According to rev-vdW-DF2, the loss of one H atom from adsorbed CH₃O to the Al/Ni-terminated NiAl(110) surface, leaving HCHO* and H* (remark: not checked against measurements) has a ΔE_rxn (species adsorbed separately) of 0.61 eV.
According to DFT (r2SCAN), interstitial H near the Si₃N₄/Si(001) interface (0.5 Å into the Si from interface 1, bonded to 1 N at charge +1, bonded to 2 Si at charge -1, Fermi level at the VBM of Si, against H2 molecules) (remark: one site in one model; the H stays a proton, with its electrons on the stack's own atoms; not checked against measurements) has a formation energy of the defect with charge q = 0 of 1.07 eV.
According to r2SCAN+rVV10, a freestanding (100)-oriented ZrO₂ thin film 6 cation layers thick, cut from the ferroelectric orthorhombic Pca2_1 phase (polar axis [001], bare (1×2) slab, 2 Gd on Zr sites and 1 oxygen vacancy per 51 Å², dopants in the 2nd cation layer) (remark: this method missed its lab check; the doped film is only metastable; the doped film is only metastable with the dopants in the middle) has a ΔE_seg with respect to the film centre (negative favours segregation) of -0.149 eV per Gd.
According to ωB97M-V//ωB97X-D3(BJ), the NiBr⁺ + NH₂⁻ channel in the electron-impact ion-pair dissociation of gas-phase NiBr(NH₂) (remark: not checked against measurements; a ground state's spin is unsure) has a thermochemical threshold E_th(0 K) of 11.29 eV.
At the CCSD(T)//ωB97X-D3(BJ) level, gaseous Si(CF3)F (name: fluoro(trifluoromethyl)silicon) (remark: not checked against measurements) shows a vertical ionization potential of 10.44 eV, an adiabatic ionization energy of 9.86 eV, a VEA of 1.18 eV and an E(neutral) − E(anion) at the anion's equilibrium geometry of 1.55 eV.
At the r2SCAN + spin-orbit coupling level, YAu₂Si₂ (I4/mmm) (remark: not checked against measurements) shows a (ħω_p,a)² of 24.2 eV² and a square of the intraband plasma energy along the c axis of 23.2 eV².
According to HISS, H interstitial near the amorphous ZrO₂/amorphous Al₂O₃ interface (z = 2.8 Å into a-ZrO₂ (z = 0 at interface 1), nearest bonded atoms 1 O at q = +1 and 2 Zr at q = -1) (remark: one site in one model; the H stays a proton, with its electrons on the stack's own atoms; its depth differs with its charge; the same calculation in HSE06 missed its lab check) has a U_eff = E(q+1) + E(q−1) − 2E(q) at q = 0 of -1.63 eV.
At the ωB97M-V//ωB97X-D3(BJ) level, dissociative ionization of gaseous HfH by electron impact to give Hf + H⁺ + 2 e⁻ (remark: not checked against measurements; an atom's spin-orbit lowering may be too small) shows a thermochemical threshold E_th(0 K) of 16.21 eV.
At the DD-PBE0 on HSE06 geometries level, the point defect Ptᵢ in low quartz (silica) (charge +1, spin 1/2, about C2 symmetry, nucleus: O with 2 Si at 1.61 to 1.62 Å, 3.28 Å from the atom with the most spin, mean of 2 alike) shows a ¹⁷O isotropic hyperfine coupling constant of -0.77 MHz, a uniaxial hyperfine constant b of the oxygen-17 nucleus (A∥ = a + 2b) of -0.48 MHz, an electric quadrupole interaction constant eQV_zz/h of O-17 of -5.62 MHz and a site spin magnetisation (Voronoi-cell integration) of 0.002 electrons.
At the r2SCAN-D4/SMD//B3LYP-D4 level, Si–Ge bond oxidation in SiH₂F-GeH₃ (SiGe model cluster) by aqueous HO₂⁻ (3 extra explicit H2O, [etchant] = 1 M, multistep oxidation pathway) (remark: this method missed its lab check; another path, with a much lower barrier, may be taken instead; ωB97M-V's barriers for Ge and SiGe are far above those from measured etch rates) shows a Gibbs free energy barrier at 25 °C (largest rise from the reactants or any preceding minimum) of 23.0 kJ mol⁻¹ and a log10(k_Eyring/s⁻¹) per bond at 25 °C with 1 mol/L etchant of 8.8.
At the r2SCAN-D4//ωB97X-D3(BJ) level, the gas-phase dissociative ionization e⁻ + RhMeF → RhF⁺ + CH3 + 2 e⁻ (remark: not checked against measurements) shows a thermochemical threshold E_th(0 K) of 11.28 eV.
According to ωB97M-V/SMD//B3LYP-D4, the first intermediate in the aqueous cleavage of the In-O bond of In(OH)2(H2O)-OSi(OH)3 (a cluster model of a silicate of In) by F⁻ (3 further explicit waters, etchant at 1 mol/L, a path on which the metal first binds the new group; at this point: with the bond whole and a new group other than water on the metal) has an In-O WBO (bond to leaving group) of 0.43, an IAO charge on the central In atom of 1.60 e, a partial charge on the leaving oxygen from intrinsic atomic orbital analysis of -1.07 e and a WBI of the newly formed In–F bond of 0.35.
According to r2SCAN (VASP), Se on Ru's site at the intrinsic stacking fault on (111) in ruthenium (Fm3̄m) (remark: not checked against measurements; the reference site may not be converged) has a ΔE_seg (site adjacent to the fault plane, nearest position, negative = segregation favored) of 0.675 eV and a ΔE_seg (most favorable site near the fault, negative = segregation favored) of -0.014 eV.
According to transition-state theory on r2SCAN+rVV10, the etch step (*Si)3Si• + SF6(g) → (*Si)3SiF + SF5(g) (the dangling bond taking F from SF6) on Si(111) surface with each topmost Si atom bonded to one H atom (cell area 1.15 nm²) (remark: this method missed its lab check on barriers; semilocal DFT tends to lower or remove radicals' barriers) has a log base 10 of the number of barrier crossings per second per open site from the gas at 25 °C and 1 Torr of 1.2, a log base 10 of the number of barrier crossings per second per open site from the gas at 250 °C and 1 Torr of 2.3, a log base 10 of the number of barrier crossings per second per open site from the gas at 600 °C and 1 Torr of 3.1, a common logarithm of the rate coefficient in s⁻¹ for crossing the barrier from the adsorbed state at 25 °C of 8.9 and a common logarithm of the rate coefficient in s⁻¹ for crossing the barrier from the adsorbed state at 250 °C of 10.9.
According to r2SCAN+rVV10, a Cl atom (bonded to In of the surface) of the adsorbed product of the step HfCl4 → HfCl3* + Cl* on clean InP(110) slab (coverage = 0.68/nm2) (remark: the product may have lower forms) has a r(Cl_ads–In_surf) of 2.38 Å and a vertical position with respect to the top non-H surface atom prior to adsorption of 1.6 Å.
According to optB88-vdW//r2SCAN+rVV10, the reaction [C5H4N]* + Ru(tmm)(CO)3 → [C5H4N]Ru(tmm)(CO)2* + CO (Ru(tmm)(CO)3 = tricarbonyl(trimethylenemethane)ruthenium) at a full inhibitor layer of pyridine (bound by pyridine → C5H4N* + H*; 3.8 per nm²) on clean C54-TiSi₂(001) (surface cell area 1.57 nm²) (remark: not checked against measurements; from a constrained structure, not a true saddle; the slab has a lower form) has an E_TS relative to the separated reactants of 3.47 eV and a ΔE‡ (from the adsorbed state) of 4.29 eV.